Compound; Symmetry; Case; Method; Remark; Result
Ca2Ag4Al5; Fmmm; neutral V_{Ca}, 33 atoms/cell; r²SCAN+D3(BJ)-ATM; -; density of states within about 0.4 eV of the Fermi energy 0.324 states/eV per atom
(11-20)-oriented Cs2NaFeH6 surface; P-3m1; 9.2 Å thick film; DFT-PBEsol; -; net magnetic moment μ 0.10 μB/atom
Sc8Ge3BiTe4; R-3m; neutral Ge_{Te} (site 2 of 2), 32 atoms/cell; DFT-PBEsol; -; density of states within about 0.4 eV of the Fermi energy 0.275 states/eV per atom
TeSe2; C2; two-dimensional structure, 3L; SCAN+rVV10; -; energy of cleavage 0.36 J m-2
Ba2MgAu3Zn4; P-4m2; neutral V_{Au} (4-fold site), supercell size: 30 atoms, reference: pure elements; DFT (LDA); doubtful: it includes the strain energy of another functional's geometry; formation energy E_f 2.17 eV
(001)-oriented KLiCu2Cl4 surface; I222; 16.0 Å thick film; DFT-r2SCAN; -; calculated minimum direct band gap 2.619 eV
(110)-oriented Ba2GeO2Te2 surface; P21/m; 9.3 Å thick film; DFT-HSE06; -; ionisation energy 3.47 eV
(110)-oriented MnRh2Al surface; Fm-3m; 6.3 Å thick film; MVS; -; net magnetic moment μ 1.16 μB/atom
(10-10)-oriented Hf2AlN MAX phase surface; -; 13.7 Å thick film; HSEsol; -; calculated VBM–CBM gap 0.00 eV
Ta2MnFe; P4/mmm; (110) surface, 6.4 Å film; DFT-HSE06; -; calculated VBM–CBM gap 0.00 eV
NiN2S2; C2/m; neutral Ni vacancy, 35-atom cell; MGGAC; -; calculated ε(lowest unoccupied) − ε(highest occupied) 0.226 eV
Ca2Zn7Al; P-4m2; neutral V_{Zn} (site 3 of 5), 30 atoms/cell; DFT (LDA); -; density of states within about 0.4 eV of the Fermi energy 0.487 states/eV per atom
Sc8As3Se4; C2/m; Sn_{As} (site 2 of 2), sublattice concentration 1/6; mBEEF; doubtful: it includes the strain energy of another functional's geometry; ΔE_sub 2.09 eV
Cr3MoFe16Rh4; P-43m; -; DFT-PBEsol; doubtful; volume 11.6 Å³/atom
LiBa4Ta3O12; Im-3m; neutral V_{O} (6-fold site), 40 atoms/cell; AM05; -; "calculated largest energy gap near the Fermi level 1.665 eV; calculated ε(lowest unoccupied) − ε(highest occupied) 0.249 eV"
CsLaCdTe3; Cmcm; neutral La_{Cd}, supercell size: 36 atoms, reference: pure elements; r²SCAN+rVV10; doubtful: it includes the strain energy of another functional's geometry; formation energy E_f -0.70 eV
Ag2Te3; Immm; -; DFT-PBEsol; -; volume 27.6 Å³/atom
CaAuCu4; F-43m; neutral V_{Cu}, supercell size: 24 atoms, reference: pure elements; SevenNet-l3i5 (machine-learned potential); -; formation energy E_f 0.65 eV
ZrTiAs; I4/mmm; (100) surface, 3.7 Å film; HISS; doubtful: it includes the strain energy of another functional's geometry; specific surface energy 2.22 J m-2
In5Al3As8; Cm; neutral V_{In} (site 4 of 5), supercell size: 32 atoms, reference: pure elements; DFT (LDA); doubtful: it includes the strain energy of another functional's geometry; formation energy E_f 3.60 eV
(100)-oriented YNi2Al2 surface; I4/mmm; 3.9 Å thick film; HSE12s+SOC; -; density of states within about 0.2 eV of the Fermi energy 0.927 states/eV per atom
CrCo4; I4/m; (110) surface, 11.6 Å film; MEAM (force field); -; specific surface energy 2.03 J m-2
Ga2AlInP3As; Cm; -; DFT-HSE06; -; volume 22.2 Å³/atom
Zr2InSn; P4/mmm; -; MS-B86bl; -; density of states within about 0.4 eV of the Fermi energy 0.537 states/eV per atom